Simulation summary

AlCr₂Te₄ [Fd3̄m] by r2SCAN+rVV10 => absolute local spin moment on Cr including SOC 3.46 Bohr magnetons, total spin moment (SOC included) 7.00 μB per formula unit
MgFePdPt [F4̄3m] by DFT-r2SCAN => absolute local spin moment on Fe including SOC 3.42 Bohr magnetons, absolute local spin moment on Pt including SOC 0.24 Bohr magnetons, total spin moment (SOC included) 3.69 μB per formula unit
Na₂AgIrF₈ [P2/m] by DFT-r2SCAN => absolute local spin moment on Ag including SOC 0.44 Bohr magnetons
LiLaAmSbO₆ [P1̄] by DFT-r2SCAN => absolute local spin moment on Am including SOC 5.26 Bohr magnetons, total spin moment (SOC included) 5.84 μB per formula unit
Gd₄Au₂O₉ [Pbcn] by DFT-r2SCAN => absolute local spin moment on Gd including SOC 6.83 Bohr magnetons
Na2GaPuBr6 [R3] by r2SCAN+U => absolute local spin moment on Pu including SOC 4.65 Bohr magnetons, total spin moment (SOC included) 4.86 μB per formula unit
MgHf₅Co₆ [Immm] by DFT-r2SCAN => absolute local spin moment on Hf including SOC 0.22 Bohr magnetons, absolute local spin moment on Co including SOC 1.22 Bohr magnetons, total spin moment (SOC included) 4.22 μB per formula unit
ScVPt2Sn2 [Pmn21] by DFT-r2SCAN => absolute local spin moment on V including SOC 1.42 Bohr magnetons